Computed values

compound, space group, system, functional, result
NbSBr2, "C2, no. 5", -, MACE-MPA-0+D3(BJ) (machine-learned potential), G_VRH 20.96 GPa; Young's modulus (Voigt–Reuss–Hill average) 49.50 GPa; Poisson's ratio (Voigt–Reuss–Hill average) 0.181
Ag4Nb, "R-3m, no. 166", -, PET-OMat-S (machine-learned potential), G_VRH 20.45 GPa; Young's modulus (Voigt–Reuss–Hill average) 57.38 GPa; c11 133.4 GPa; c12 99.33 GPa; c13 67.35 GPa; c33 153.8 GPa
SnO, Pnma, -, r2SCAN+rVV10, G_VRH 14.71 GPa; Young's modulus (Voigt–Reuss–Hill average) 35.77 GPa; Poisson's ratio (Voigt–Reuss–Hill average) 0.216
Al2ZnAg2S5, "Cm, no. 8", -, PET-MAD-S 1.6 (machine-learned potential), G_VRH 22.40 GPa; Young's modulus (Voigt–Reuss–Hill average) 60.35 GPa; Poisson's ratio (Voigt–Reuss–Hill average) 0.347; aggregate compressional wave velocity V_P 4.931 km s⁻¹; polycrystalline shear wave velocity 2.385 km s⁻¹; Debye temperature derived from elastic moduli 289.8 K
Ni6TiAs, "P4/mmm, no. 123", -, MACE-MPA-0 (machine-learned potential), G_VRH 78.67 GPa; Young's modulus (Voigt–Reuss–Hill average) 206.6 GPa; c11 262.7 GPa; c12 143.4 GPa; c13 140.0 GPa; c33 287.9 GPa
BiTiCa2O6, "R3, no. 146", -, MACE-MPA-0 (machine-learned potential), G_VRH 38.45 GPa; Young's modulus (Voigt–Reuss–Hill average) 101.7 GPa; c11 194.0 GPa; c12 92.00 GPa; c13 58.44 GPa; c33 108.4 GPa
CrRuAs2, "Pmc2_1, no. 26", -, SevenNet-0 (machine-learned potential), G_VRH 38.12 GPa; Young's modulus (Voigt–Reuss–Hill average) 103.5 GPa; Poisson's ratio (Voigt–Reuss–Hill average) 0.357; aggregate compressional wave velocity V_P 4.602 km s⁻¹; polycrystalline shear wave velocity 2.168 km s⁻¹; Debye temperature derived from elastic moduli 291.3 K
Zn2Si2P3Bi, "C2, no. 5", -, PET-OMat-S (machine-learned potential), G_VRH 41.82 GPa; Young's modulus (Voigt–Reuss–Hill average) 103.9 GPa; Poisson's ratio (Voigt–Reuss–Hill average) 0.243; aggregate compressional wave velocity V_P 5.151 km s⁻¹; polycrystalline shear wave velocity 3.003 km s⁻¹; Debye temperature derived from elastic moduli 354.6 K
Ra2Sr2SiGe, P-4m2, -, PET-MAD-S 1.6 (machine-learned potential), G_VRH 13.89 GPa; Young's modulus (Voigt–Reuss–Hill average) 35.94 GPa; c11 46.63 GPa; c12 29.01 GPa; c13 11.43 GPa; c33 64.35 GPa
Hg3S2Se, "R3m, no. 160", at the lattice parameters of Cd3S2Se, DFT-PBEsol, G_VRH 13.55 GPa; Young's modulus (Voigt–Reuss–Hill average) 37.97 GPa; c11 83.85 GPa; c12 58.37 GPa; c13 49.78 GPa; c33 94.75 GPa
AcCsSe2, "P6_3/mmc, no. 194", at the lattice parameters of CsAcTe2, DFT-r2SCAN, G_VRH 9.61 GPa; Young's modulus (Voigt–Reuss–Hill average) 22.69 GPa; c11 36.28 GPa; c12 6.33 GPa; c13 -0.01 GPa
CaScZn2Ge2, P-3m1, -, MACE-MPA-0 (machine-learned potential), G_VRH 40.76 GPa; Young's modulus (Voigt–Reuss–Hill average) 100.3 GPa; c11 141.0 GPa; c12 43.01 GPa; c13 38.14 GPa; c33 71.07 GPa